tetragonal InRu2Ta [P4/mmm], point defect Cd_In, 1 in 8 by DFT-HSE06 → theoretical gap between filled and empty levels 0.000 eV
beta-WSi2, point defect K_W, 1 in 9 by DFT-r2SCAN → lattice constant a 4.681 Å, lattice constant c 6.616 Å, mean distance from the doped site to its 10 nearest neighbours 2.738 Å, change in volume per atom 4.407 %
Hf2RuSi2 [P4/mbm], (100) surface, 18.8 Å film by HSE12s → work function 4.16 eV
tetragonal ordered Si0.75Ge0.25S2 [I-42m] by rev-vdW-DF2 → volume 21.1 Å³/atom